Simulation summary

## Cd2RhMn (Fm-3m, #225), external pressure of 3 GPa
r²SCAN results
electronic DOS in a window of about ±0.2 eV centered on the Fermi energy: 0.583 states/eV per atom
avg. Fermi velocity v_F: 5.635 10⁵ m/s
spin polarization near the Fermi level: -24.65 %
largest atomic spin magnetic moment: 4.065 μB

## Sc4ZnCdO8 (F-43m, #216)
GGA-PBEsol results
bulk modulus K: 157 GPa

## Hf3TiC3N (R3m, #160), under biaxial strain of +0.5% in the (0001) plane
GGA-PBEsol results
calculated band-gap energy: 0.00 eV

## α-caesium lead triiodide
GGA-PBEsol results
CBM effective mass: 0.16 m₀

## ScGeSbTe4 (R3m, #160)
rVV10 results
remark: doubtful
electronic DOS in a window of about ±0.2 eV centered on the Fermi energy: 0.048 states/eV per atom

## B2Al2P3As (Amm2)
GGA-PBE results
mass density: 3.041 g/cm^3
⟨d_NN⟩: 2.141 Å
lattice constant a: 3.531 Å
b: 7.111 Å
lattice constant c: 10.59 Å
average B-site bond length (4 nearest neighbors): 2.088 Å

## titanium monosulphide (TiS) (P-6m2, #187), +2% axial strain in the [0001] direction
PET-OMAD-S (machine-learned potential) results
lowest optical-branch frequency at the BZ center (negative for an imaginary mode): 344.8 cm^-1

## MoTiN2 (P63/mmc, #194), under biaxial strain of +1% in the (0001) plane
GGA-PBE results
calculated band-gap energy: 0.00 eV